Computed values

* Nb2Rh5Ga (No. 55): r2SCAN N_4d(EF) of Nb in states/(eV·Nb atom) 0.23, N_4d(EF) of Rh in states/(eV·Rh atom) 0.16, N_4s(EF) of Ga in states/(eV·Ga atom) 0.016, N_4p(EF) of Ga in states/(eV·Ga atom) 0.074
* Sr3Pd2Al2 (No. 57): r2SCAN mean Bader charge on strontium atoms 1.27 e, mean Bader charge on palladium atoms -1.93 e, mean Bader charge on aluminum atoms 0.03 e
* SiTe (Cmc21): r2SCAN+rVV10 ⟨V_Bader⟩(Si) 17.9 Å³, ⟨V_Bader⟩(Te) 39.4 Å³
* PTe2O7 (Pca21): r2SCAN occupation n_2p per O atom 4.9, centroid of the occupied O 2p PDOS (E_VBM = 0) -3.45 eV